Q: What does DFT (r2SCAN) give for Ti₄CoAu intermetallic (P4/mmm)?
A: The net moment is 0.08 μB per atom.

Task: estimate the r2SCAN+rVV10 result for the iron nickel silicide Fe₂Ni₉Si (P4/mmm).
Answer: net moment 0.95 μB per atom

Q: What does hybrid DFT (HSE06) give for L12 Ni₃In (strained +5.4% in shear between [110] and [001])?
A: The net moment is 0.35 μB per atom.

Q: What does HISS give for H₄MnSb₃NS₆ (R3) (with the lattice vectors of H₄MnAs₃NS₆)?
A: The net moment is 0.33 μB per atom.